Task: estimate the HSE06 result for monoclinic AsSe2 (space group C2).
Answer: theoretical band gap 1.63 eV

Task: estimate the an optimally tuned hybrid with spin-orbit coupling result for PbS (space group Cmcm).
Answer: theoretical band gap 1.28 eV
When PbS (phase not stated) is measured, the band gap is 0.41 eV (bulk crystal).

Q: What does G0W0 with spin-orbit coupling give for orthorhombic Rb2HgSe2 (space group Ibam)?
A: The theoretical band gap is 2.71 eV.

Q: What does HSE06 give for tetragonal Sr16Y8Ta7NbO48 (space group I4/m)?
A: The theoretical band gap is 5.24 eV.

Q: What does HSE06 give for orthorhombic Ag2GeSe2S (space group Cmc2_1)?
A: The theoretical band gap is 1.07 eV.

Q: What does HSE06 give for K24Ag7LaF48 (space group P-1)?
A: The theoretical band gap is 2.78 eV.

Q: What does HSE06 give for trigonal PbTiTeO6 (space group P-31c)?
A: The theoretical band gap is 2.65 eV.

Task: estimate the r²SCAN result for cubic Ti6Fe7Al17 (space group Fm-3m).
Answer: theoretical band gap 0.00 eV

Task: estimate the HSE06 result for rhombohedral KNa2GdI6 (space group R3).
Answer: theoretical band gap 4.21 eV

Task: estimate the r2SCANh result for triclinic TlAg7B24O40 (space group P1).
Answer: theoretical band gap 3.22 eV

Task: estimate the r²SCAN result for CuZn2InSe4 (space group I-42m).
Answer: theoretical band gap 0.69 eV

Task: estimate the r2SCANh result for ScGa7Al24N32 (space group Cm).
Answer: theoretical band gap 5.00 eV

Q: What does HSE06 give for monoclinic ZnMo2O7 (space group P2_1)?
A: The theoretical band gap is 4.86 eV.

Q: What does r²SCAN give for Hf3Ni2Si3 (space group Cmcm)?
A: The theoretical band gap is 0.00 eV.

Q: What does HSE06 give for CuCdAlTe3 (space group Cm)?
A: The theoretical band gap is 1.51 eV.

Q: What does r²SCAN give for orthorhombic PrRhGe (space group Pnma) (remark: 4f levels left out)?
A: The theoretical band gap is 0.00 eV.

Q: What does an optimally tuned hybrid with spin-orbit coupling give for tetragonal K3W2N5 (space group I4_1)?
A: The theoretical band gap is 3.57 eV.

Task: estimate the HSE06 result for tetragonal Na2Zn2O3 (space group P4_32_12).
Answer: theoretical band gap 2.91 eV

Q: What does r²SCAN give for tetragonal Tb2PdAl4Ge2 (space group I4/mmm) (remark: 4f levels left out)?
A: The theoretical band gap is 0.00 eV.

Q: What does HSE06 give for tetragonal nickel niobate (space group P4_2/mnm)?
A: The theoretical band gap is 3.63 eV.
In experiments on NiNb2O6 (columbite-type orthorhombic, Pbcn), the band gap is 2.2 eV.

Task: estimate the HSE06 result for triclinic Sr24CoIr7O48 (space group P-1).
Answer: theoretical band gap 0.33 eV

Q: What does DD-RSH-CAM with spin-orbit coupling give for β-molybdenum disilicide (space group P6_222)?
A: The theoretical band gap is 0.36 eV.

Q: What does HSE06 give for monoclinic La7InNb24O72 (space group Cm)?
A: The theoretical band gap is 3.41 eV.

Task: estimate the HSE06 result for tetragonal BaGaAlSe4 (space group P4/nbm).
Answer: theoretical band gap 2.87 eV

Q: What does r2SCAN+rVV10 give for In4Se3S (space group P63mc)?
A: The theoretical band gap is 0.90 eV.

Task: estimate the HSE06+D3 result for LiCd2InTe4 (space group I-42m).
Answer: theoretical band gap 2.14 eV

Q: What does r²SCAN give for orthorhombic Ti3Ni4Si4 (space group Immm)?
A: The theoretical band gap is 0.00 eV.

Task: estimate the HSE06 result for triclinic InI2Br (space group P1).
Answer: theoretical band gap 2.62 eV

Q: What does r²SCAN give for AgIn11(PF6)12 (space group P-3m1)?
A: The theoretical band gap is 4.22 eV.

Q: What does HSE06 give for trigonal LaPa2O6 (space group P-3m1)?
A: The theoretical band gap is 0.91 eV.

Task: estimate the HSE06 result for orthorhombic HgCdTeS (space group Pna2_1).
Answer: theoretical band gap 1.07 eV

Q: What does evGW0 give for polar orthorhombic zirconium dioxide?
A: The theoretical band gap is 6.04 eV.
In the lab, ZrO2 (phase not stated) shows a band gap of 5.8 eV (gate oxide).